the calcium ruthenium silicide CaRu2Si2 in #139 was studied in r2SCAN meta-GGA, where its enthalpy of formation equals -0.8 eV atom⁻¹.

the sodium tungsten sulfide Na2WS4 in #121 was studied in r²SCAN+rVV10, where its enthalpy of formation equals -0.9 eV atom⁻¹.